Simulation summary

At the transition-state theory on optB88-vdW//r²SCAN+rVV10 level, the reaction [C6H6N]* + HfCp2Cl2 → Cl* + [C6H6N]Hf(C5H5)2Cl* (HfCp2Cl2 = dichlorobis(cyclopentadienyl)hafnium) at a full inhibitor layer of aniline (bound by aniline → C6H6N* + ½ H2; 2.7 per nm²), less one molecule per cell, on bare W(110) (1.48 nm² cell, gas at 10 Pa) (remark: not checked against measurements; from a constrained structure, not a true saddle; the product can fall back, so it assumes a further step that takes 1 s; with estimated vibrations) shows a common logarithm of the net per-site reaction rate in s⁻¹ at 150 °C, competition from other reactions ignored of -4.1, a common logarithm of the net per-site reaction rate in s⁻¹ at 250 °C, competition from other reactions ignored of -4.4 and a common logarithm of the net per-site reaction rate in s⁻¹ at 350 °C, competition from other reactions ignored of -6.0. According to optB88-vdW//r²SCAN+rVV10, H2 adsorbed on methylated amorphous SiO2 (a model of SiOCH), with 2.8 Si-CH3 and 1.4 OH per nm², carrying the product of Mo(CO)6 → Mo(CO)5* + CO (1.45 nm² cell) (remark: not checked against measurements; one patch of a glass that a learned potential made; the slab may have a lower form) has an adsorption energy for molecular (undissociated) adsorption, negative if favourable of -0.15 eV.